PBEsol gives a (001) slab of tungsten molybdenum silicide WMo$_{2}$Si$_{6}$ in C222 (19.7 Å slab) a mean NN distance of 2.521 Å, a film thickness measured between the outermost atomic centers of 17.63 Å and a shortest nearest-neighbor distance of 2.431 Å.
PBEsol gives the Ga$_{3}$As$_{2}$Sb(010) surface in Cc (7.1 Å slab) a mean NN distance of 2.459 Å, a film thickness measured between the outermost atomic centers of 5.638 Å and a shortest nearest-neighbor distance of 2.397 Å.
PBE gives a (001) slab of AgAl$_{3}$ intermetallic in C2/m (14.9 Å slab) a mean NN distance of 2.790 Å, a film thickness measured between the outermost atomic centers of 13.99 Å and a shortest nearest-neighbor distance of 2.764 Å.
PBEsol predicts that the ordered In$_{0.25}$Al$_{0.75}$N(010) surface in Cm (4.8 Å slab) has a mean NN distance of 1.864 Å, a film thickness measured between the outermost atomic centers of 3.498 Å and a shortest nearest-neighbor distance of 1.799 Å.
PBE predicts that a (010) slab of PtCuSn$_{2}$ intermetallic in Pnnm (14.3 Å slab) has a mean NN distance of 2.667 Å, a film thickness measured between the outermost atomic centers of 12.79 Å and a shortest nearest-neighbor distance of 2.620 Å.
PBE predicts that a (100) slab of sodium tungsten molybdenum oxide Na$_{3}$WMo$_{2}$O$_{6}$ in C2/m (5.1 Å slab) has a mean NN distance of 2.056 Å, a film thickness measured between the outermost atomic centers of 4.204 Å and a shortest nearest-neighbor distance of 1.819 Å.
PBEsol gives a (100) slab of Hf$_{4}$PtCd intermetallic in C2/m (5.6 Å slab) a mean NN distance of 2.827 Å, a film thickness measured between the outermost atomic centers of 3.437 Å and a shortest nearest-neighbor distance of 2.806 Å.
PBEsol predicts that a (10-10) film of Al6C3SeS2 (about 10 Å thick ({11-20} on the underlying hexagonal axes), with Ga for the outermost Al) has a mean NN distance of 2.020 Å, a thickness between the outermost atoms of 9.205 Å and a substituent–host NN distance in the slab of 1.830 Å.
PBE predicts that a (100) slab of Fe$_{2}$CoNi intermetallic in Imm2 (7.4 Å slab) has a mean NN distance of 2.415 Å, a film thickness measured between the outermost atomic centers of 6.114 Å and a shortest nearest-neighbor distance of 2.354 Å.
PBE gives a (11$\bar{2}$0) slab of cadmium tin phosphide CdSnP$_{2}$ in R3m (8.5 Å slab) a mean NN distance of 2.506 Å, a film thickness measured between the outermost atomic centers of 7.269 Å and a shortest nearest-neighbor distance of 2.434 Å.
PBEsol gives the ordered Zr$_{0.5}$Ti$_{0.5}$Si$_{2}$(010) surface in Amm2 (5.4 Å slab) a mean NN distance of 2.507 Å, a film thickness measured between the outermost atomic centers of 3.878 Å and a shortest nearest-neighbor distance of 2.384 Å.
PBEsol gives a (010) slab of titanium vanadium oxide TiVO$_{4}$ in Cmmm (9.8 Å slab) a mean NN distance of 1.876 Å, a film thickness measured between the outermost atomic centers of 8.877 Å and a shortest nearest-neighbor distance of 1.784 Å.
PBE+D3(BJ) gives a sheet of MoSeTe in Pm (2 layers) a mean NN distance of 2.603 Å, a thickness between the outermost atoms of 10.40 Å and an average spacing between adjacent layers of 6.316 Å.
PBE gives a (001) film of TiCu intermetallic (~12 Å thick, outermost Ti replaced by W) a mean NN distance of 2.604 Å, a thickness between the outermost atoms of 10.11 Å and a substituent–host NN distance in the slab of 2.624 Å.
PBE+D3(BJ) predicts that a sheet of MoReS$_{2}$Te$_{2}$ in Cm (2 monolayers) has a mean NN distance of 2.492 Å, a thickness between the outermost atoms of 9.961 Å and an average spacing between adjacent layers of 6.367 Å.
PBEsol gives the (11-20) surface of InScZnO4 in R3m (3.4 Å film) a mean NN distance of 1.960 Å, a film thickness measured between the outermost atomic centers of 2.580 Å and a shortest nearest-neighbor distance of 1.891 Å.
PBE predicts that the ordered In$_{0.6}$Ga$_{0.4}$P$_{0.2}$As$_{0.8}$(11$\bar{2}$0) surface in R3m (6.3 Å slab) has a mean NN distance of 2.525 Å, a film thickness measured between the outermost atomic centers of 4.889 Å and a shortest nearest-neighbor distance of 2.458 Å.
PBEsol gives a (11$\bar{2}$0) slab of AlNb$_{2}$ intermetallic in P6$_{3}$/mmc (9.3 Å slab) a mean NN distance of 2.688 Å, a film thickness measured between the outermost atomic centers of 7.629 Å and a shortest nearest-neighbor distance of 2.625 Å.
r²SCAN gives a (110) slab of WNi intermetallic in P4/mmm (7.5 Å slab) a mean NN distance of 2.525 Å, a film thickness measured between the outermost atomic centers of 5.515 Å and a shortest nearest-neighbor distance of 2.488 Å.
PBEsol gives a (001) slab of iridium oxide IrO$_{2}$ in Pa$\bar{3}$ (12.2 Å slab) a mean NN distance of 1.954 Å, a film thickness measured between the outermost atomic centers of 11.20 Å and a shortest nearest-neighbor distance of 1.870 Å.
PBEsol predicts that the ordered In$_{0.2}$Ga$_{0.8}$P$_{0.6}$As$_{0.4}$(010) surface in Cm (4.0 Å slab) has a mean NN distance of 2.337 Å, a film thickness measured between the outermost atomic centers of 2.905 Å and a shortest nearest-neighbor distance of 2.285 Å.
PBE gives the ε-Cu$_{3}$Sb(100) surface in Pmmn (8.6 Å slab) a mean NN distance of 2.591 Å, a film thickness measured between the outermost atomic centers of 6.734 Å and a shortest nearest-neighbor distance of 2.534 Å.
PBE gives the (010) surface of InGaAlBSb4 in Cm (8.5 Å film) a mean NN distance of 2.496 Å, a film thickness measured between the outermost atomic centers of 7.755 Å and a shortest nearest-neighbor distance of 2.235 Å.
PBEsol gives a (110) slab of LiZn intermetallic in Pm$\bar{3}$m (8.6 Å slab) a mean NN distance of 2.614 Å, a film thickness measured between the outermost atomic centers of 7.736 Å and a shortest nearest-neighbor distance of 2.554 Å.
LDA gives the ordered Mg$_{0.75}$Zn$_{0.25}$O(11$\bar{2}$0) surface in P3m1 (4.8 Å slab) a mean NN distance of 1.888 Å, a film thickness measured between the outermost atomic centers of 3.213 Å and a shortest nearest-neighbor distance of 1.844 Å.
PBE gives the Ga$_{2}$NAs(11$\bar{2}$0) surface in P3m1 (5.4 Å slab) a mean NN distance of 2.058 Å, a film thickness measured between the outermost atomic centers of 4.579 Å and a shortest nearest-neighbor distance of 1.883 Å.
PBEsol gives a (101) slab of indium telluride InTe in I4/mcm (5.4 Å slab) a mean NN distance of 2.883 Å, a film thickness measured between the outermost atomic centers of 3.497 Å and a shortest nearest-neighbor distance of 2.796 Å.
PBE gives the (101) surface of CuAl2-type CrSb2 in I4/mcm (8.6 Å film) a mean NN distance of 2.753 Å, a film thickness measured between the outermost atomic centers of 7.066 Å and a shortest nearest-neighbor distance of 2.719 Å.
PBE predicts that a (010) slab of barium germanide Ba$_{2}$Ge in Pnma (5.5 Å slab) has a mean NN distance of 3.290 Å, a film thickness measured between the outermost atomic centers of 3.145 Å and a shortest nearest-neighbor distance of 3.290 Å.
r²SCAN predicts that the (111) surface of Pt3Hg in Pm-3m (6.9 Å film) has a mean NN distance of 2.792 Å, a film thickness measured between the outermost atomic centers of 5.379 Å and a shortest nearest-neighbor distance of 2.770 Å.
r²SCAN predicts that the hcp Ir(10$\bar{1}$0) surface (9.4 Å slab) has a mean NN distance of 2.664 Å, a film thickness measured between the outermost atomic centers of 7.587 Å and a shortest nearest-neighbor distance of 2.645 Å.
PBE+D3(BJ) predicts that a sheet of zirconium selenide ZrSe$_{3}$ in P2$_{1}$/m (2 monolayers) has a mean NN distance of 2.567 Å, a thickness between the outermost atoms of 15.49 Å and an average spacing between adjacent layers of 9.262 Å.